DFT results

r2SCAN+rVV10 predicts that an O atom (bonded to 2 Al and Ni of the surface; one of 2 alike) of reacted O2 (split into 2 × O (on Al and Ni)) on bare NiAl (110) substrate (coverage 1.08 per nm²) (remark: other products may be lower) has a length of the O-Al bond to the substrate of 1.80 angstrom, a length of the O-Ni bond to the substrate of 1.96 angstrom and a Δz above the uppermost heavy atom of the adsorbate-free surface of 1.0 angstrom.
RPBE at r2SCAN's lattice gives Al on a lattice site paired with the O interstitial (Al_Si–O_i) in diamond cubic Si (charge +1, C2v symmetry) a d(O–Al) at the defect (64-atom host supercell, 1 k-point) of 1.814 angstrom.